Q: What does LAK on r2SCAN geometries give for an O atom (bonded to 2 In and 1 Ga; 3.37 Å from the defect) at interstitial H (charge +1; as a hydroxyl; nearest metals In at 2.5 Å, Zn at 2.6 Å, In at 2.6 Å, Zn at 2.7 Å and Ga at 2.9 Å) in low-density a-InGaZnO<sub>4</sub> (ρ = 5.53 g/cm³) (remark: such values missed their lab check; a learned potential made the glass; includes a lasting rearrangement of the glass; the sign means little, as η is near 1)?
A: The ¹⁷O NMR quadrupolar coupling parameter C_Q is -4.65 MHz.